First-principles data

thermal ALD, film: Mo₃Si, starting surface: Mo₃Si(110), Si-terminated, pulse sequence: MoBr₄, SiH₃CH₃, doses: 10 Pa for 2 s then 100 Pa for 10 s, with 5 s purges / a mean-field microkinetic model on r²SCAN+rVV10//rev-vdW-DF2 (worse than guessing on published processes) (remark: this model missed its lab check; growth from the precursor alone may be false; saturation is unsure, as dense layers rebuild the surface; no growth of Mo3Si, with solid C favoured; that may be false, as this functional puts deposition too far uphill) / net Mo atom uptake per ALD cycle at 300 °C 0.00 atoms/nm² / net Si atom uptake per ALD cycle at 300 °C 0.00 atoms/nm²
thermal ALD of Mo on Mo(110) from Mo(C6H6)2, then CH3CH2I, then H2, doses: 10 Pa for 2 s then 100 Pa for 10 s then 100 Pa for 10 s, with 5 s purges / a mean-field microkinetic model on optB88-vdW//rev-vdW-DF2 (worse than guessing on published processes) (remark: this model missed its lab check; the model has no sink for the precursor's carbon, so any that stays limits growth; no growth of Mo, with solid C favoured; that may be false, as this functional puts deposition too far uphill; a gap in growth may be false, as a full layer can jam in the model) / net Mo atom uptake per ALD cycle at 300 °C 0.00 atoms/nm²
thermal ALD of MoSi₂ on the Si-terminated (112) face of MoSi₂ in its tetragonal structure (MoO₂Cl₂ pulse, then SiHCl₃ pulse, then H₂ pulse), doses: 10 Pa for 2 s then 100 Pa for 10 s then 100 Pa for 10 s, with 5 s purges / a mean-field microkinetic model on optB88-vdW//rev-vdW-DF2 (worse than guessing on published processes) (remark: this model missed its lab check; some by-products' volatility is assumed; saturation is unsure, as dense layers rebuild the surface; no growth of MoSi2, with solid SiO2 favoured; that may be false, as this functional puts deposition too far uphill) / net Mo atom uptake per ALD cycle at 100 °C 0.00 atoms/nm² / net Si atom uptake per ALD cycle at 100 °C 0.00 atoms/nm² / net Mo atom uptake per ALD cycle at 200 °C 0.00 atoms/nm² / net Si atom uptake per ALD cycle at 200 °C 0.00 atoms/nm²